| Compound | Symmetry | Case | Functional | Remark | Result |
|---|---|---|---|---|---|
| rock-salt AlN co-doped with 4.17 at.% In and 4.17 at.% Lu (cation basis) | - | zero pressure, one Al44In2Lu2N48 SQS | r2SCAN+rVV10 | - | effective coordination number of Al 5.9; mean interatomic distance from Al to its bonded neighbors 2.035 Å; effective coordination number of Lu 6.0; mean interatomic distance from Lu to its bonded neighbors 2.193 Å; effective coordination number of In 6.0; mean interatomic distance from In to its bonded neighbors 2.179 Å |
| a-SiO2/a-InGaZnO4 stack | - | O atom (bonded to 2 Zn at 1.93 to 2.03 Å, 1 Ga at 1.95 Å and 1 In at 2.04 Å; 2.6 Å from the defect's centre; 3.4 Å into the amorphous InGaZnO4 from the interface) at an O vacancy with added Cl (charge +1; 3.3 Å into the amorphous InGaZnO4 from the interface) in a stack | HSE06 ΔSCF | atoms' shifts narrowly missed their lab check; one small model of the interface; includes a wider rearrangement of the stack | O 1s core-level shift relative to the same atom in the defect-free structure 0.62 eV |
| RhCl3(a) → RhCl2(a) + Cl(a) on the Rh(111) surface with a preadsorbed oxygen density of 9.9 atoms/nm² | - | surface cell area 1.01 nm² | rev-vdW-DF2 | this method missed its lab check on clean surfaces' barriers; the layer rearranges into a higher form than its reference, and a lower one may exist; the search may have missed a lower arrangement of the layer; the clean surface's value is doubtful | transition-state energy relative to that on the clean surface, both referenced to the gas phase 2.71 eV |
| bare (110)-oriented W | - | band of the umbrella of CH3 bonded to Si (one mode per cell) at the reacting site after the step SiMe3(NMe2) → SiMe3* + NMe2*, cell area 1.1 nm² | GGA-PBEsol | such values missed their lab check in r2SCAN+rVV10; the product may have lower forms | harmonic vibrational frequency 1168 cm-1 |
| HfZrO4 (hafnium zirconate) | Pc, No. 7 | Y_Zr–H_i center, μ_tot(q = -1) = 1 μB, μ_tot(q = -2) = 0 μB, q = -1 in a metastable atomic configuration | HISS + one-dimensional multiphonon theory with HSE06 coupling | one charge is never the lowest (negative U); the host also self-traps holes; depends on where the coupling is taken; such values missed their lab check badly, and real capture can be far faster | σp (direct multiphonon, 300 K, q = -2) 2.7e-15 cm² |
| α-quartz SiO2(0001), fully dehydroxylated, Si–O–Si bridged | - | etch step (*O)3SiF + HF(g) → (*O)2SiF2 + *OH (HF breaking the Si-O back bond; once the site has reacted with 1 HF), 1.44 nm² surface cell | HSE06-D3(BJ)//r2SCAN+rVV10 | not checked against measurements | reactant adsorption energy (negative if bound) -0.28 eV; energy change on forming the product from the separated reactants 0.27 eV; energy change on forming the product from the separated reactants at the most favourable site identified -0.30 eV |
| 2×2-reconstructed AlN(0001) surface with N adatoms and H coverage | - | reaction GeH4(g) + H* → GeH3* + H2(g) (exchange with a surface group; the molecule's H atom bonds to the surface group's H atom, and the rest of the molecule stays on the surface) at a surface N adatom, 1.00 nm² surface cell | rev-vdW-DF2//r2SCAN+rVV10 | not checked against measurements; the product isn't quite the equation's | reaction energy excluding product desorption (separated reactants to adsorbed products) 2.13 eV |
| gas-phase insertion WH2Cp2 + GeH2 → WH(GeH3)Cp2 | - | - | ωB97M-V//ωB97X-D3(BJ) | this method missed its lab check on transition metals' reaction enthalpies | heat of reaction ΔH at 298 K -197.4 kJ mol⁻¹; ΔG of reaction at 100 °C and 1 bar -137.7 kJ mol⁻¹; ΔG of reaction at 200 °C and 1 bar -121.2 kJ mol⁻¹; ΔG of reaction at 300 °C and 1 bar -104.9 kJ mol⁻¹; ΔG of reaction at 400 °C and 1 bar -88.6 kJ mol⁻¹ |
| Co(0001) (clean surface) | - | ordered monolayer of the carboxylic acid C13H23F3O2 (R-COOH → RCOO* + ½ H2, R = 12,12,12-trifluorododecyl), packing density 3.81 molecules/nm², 1 per supercell | r2SCAN+rVV10 on rev-vdW-DF2 geometries | this kind of calculation missed its lab check; such changes were mostly too negative | ΔWF upon coating -0.65 eV |
| rhombohedral yttrium oxide fluoride | - | Be_Y | DD-RSH-CAM | a charge may not be stable; the carriers may be the host's own; the host's gap may be too wide; this method missed its lab check | E(3+/2+) - E_VBM 2.24 eV; E_CBM - E(3+/2+) 6.29 eV; E(2+/1+) - E_VBM 2.48 eV; E_CBM - E(2+/1+) 6.05 eV |
| Gd-doped antipolar orthorhombic Pbca Hf0.5Zr0.5O2 with 6.25% Gd on the cation sites and 1.56% charge-compensating O vacancies on the O sites | - | +2% biaxial strain relative to the polar phase's (001) plane, lowest-energy orientation for this phase, one Hf15Zr15Gd2O63 SQS cell | r2SCAN meta-GGA | not checked against measurements | shortest pseudocubic lattice parameter 4.972 Å; intermediate edge length of the pseudocubic cell 5.172 Å; long-axis lattice parameter of the pseudocubic cell 5.390 Å |
| zinc blende ZnS doped with 25% Ca on the cation sites | - | zero pressure, one Zn36Ca12S48 SQS | DFT-LDA | not checked against measurements | energy above the wurtzite phase 29.0 meV per formula unit |